Computed values

LDA run on ZnTe (space group R3m) finished: CBM effective mass = 0.09 mₑ; vs expt.: ZnTe (F-43m): electron mass 0.12 m_e (weighted average over directions)
PBEsol run on NaNCO (space group R3m) finished: CBM effective mass = 0.65 mₑ
PBEsol run on silicon pyrophosphate (SiP2O7) (space group P6_3/m), biaxially strained by +2% in the (0001) plane finished: CBM effective mass = 0.54 mₑ
r2SCAN run on Ba2HfSnS6 (space group Pmn2_1) finished: CBM effective mass = 0.39 mₑ
PBEsol run on ScGa3Al3N7 (space group Cm), under uniaxial strain of -4.5% in the [010] direction, other dimensions fixed (remark: doubtful) finished: CBM effective mass = 0.30 mₑ
optB88-vdW run on C18H10Cl2O2S2 (space group P-1), -3.6% uniaxial strain along [100] (remark: doubtful) finished: CBM effective mass = 8.37 mₑ
r2SCAN+D3(BJ) run on TeSeO4 (space group C2) finished: CBM effective mass = 0.45 mₑ
PBEsol run on SrSnS2 (space group R-3m) finished: CBM effective mass = 0.26 mₑ